Simulation summary

With MS-B86bl, we obtain for substitutional Ga on the Pd site in B2 AlPd (12.5% Ga) an electronic DOS in a window of about ±0.4 eV centered on the Fermi energy of 0.265 states/eV per atom.